Computed values

compound	system	theory	rise of the O (at 58.73 fs) [Å]	rise of the O (at 80.17 fs) [Å]
Si0.5Ge0.5(100)-(2×1), with one H on each dimer atom, then modified (added O: 3.3 per nm²)	recoil ejection of O from the surface, kick along the outward normal to the O atom, which has 2 O-Si bonds to the surface and lies 1.36 Å below the highest atom, 1.22 nm² cell at 0 K, one trajectory after a recoil of 12.35 eV	r2SCAN molecular dynamics	3.50	4.03